[GGA-PBEsol] rhombohedral ordered ScSe0.5S0.5 in R3m, #160: C13 = 72.36 GPa, C33 = 177.0 GPa, C44 = 68.19 GPa, Poisson's ratio νH in the Hill approximation = 0.260, longitudinal wave velocity of the polycrystalline aggregate = 6.212 km s⁻¹, polycrystalline shear wave velocity = 3.539 km s⁻¹
[GGA-PBEsol] KSbTe2 in R3m (remark: without LO-TO splitting): highest optical phonon frequency at Γ = 158 cm^-1
[r²SCAN] CsBeAs in P-6m2: static k value = 10.0
[SevenNet-0 (machine-learned potential)] orthorhombic Ir2Nb3Ti3 in Pmm2, #25 (remark: without LO-TO splitting): highest optical phonon frequency at Γ = 231 cm^-1
[r²SCAN] monoclinic GeSi3C3Sn in Cm, #8, (010)-plane biaxial strain: +1%: unit-cell parameter a = 6.856 angstrom, b-axis lattice constant = 6.844 angstrom, cell length c = 5.825 angstrom, calculated density = 4.597 g/cm3, average nearest-neighbor distance = 2.007 angstrom, distance from germanium to the closest atom in its first coordination shell = 2.266 angstrom
[HSE12s] L21 GaMnFe2 in Fm-3m, #225 (remark: not the ground state): D(E) averaged from about 0.2 eV below to about 0.2 eV above EF = 0.497 states/eV per atom, degree of spin polarisation around EF = -66.03 %, maximum local spin moment = 4.311 μB
[HSE12] trigonal Lu2Se3 in P-3m1, #164: cell volume per atom = 29.6 Å3/atom
[HSE] CsLiZnS2 in C2/c: computed electronic band gap = 3.94 eV